Calculated properties

| compound | symmetry | system | method | remark | result |
|---|---|---|---|---|---|
| YScN2 | No. 5 | C substituting for N (C_N) (site 1 of 3), 1 in 24 | SCAN+rVV10 | doubtful: it includes the strain energy of another functional's geometry | substitution energy 4.42 eV |
| Ba2InO4 | No. 139 | (001) surface plane, 13.1 Å film | GGA-PBEsol | - | surface energy 0.54 J/m² |
| HoRu2Si2 | No. 139 | - | HSE03 | - | calculated band gap 0.00 eV |
| HfCo2B2 | No. 139 | (100) surface plane, 5.1 Å film | r²SCAN | - | surface energy 3.50 J/m² |
| TaNb4Si3 | No. 15 | - | GGA-PBEsol | - | density of states within about 0.4 eV of the Fermi level 0.549 states/eV per atom |
| Ca2Rh3Pt | R-3m | Ag substituting for Rh, 1 in 12 | GGA-PBEsol | - | density of states within about 0.4 eV of the Fermi level 0.704 states/eV per atom |
| MgAl2Se4 | No. 111 | - | HSE | - | calculated widest gap near the Fermi level 3.071 eV; calculated gap between filled and empty levels 3.071 eV |
| LaZnF5 | C2/c | neutral Zn vacancy, 28-atom cell | HSE | - | mean outward shift of the defect site's first shell of neighbours 0.203 Å; largest shift of a host atom 1.099 Å |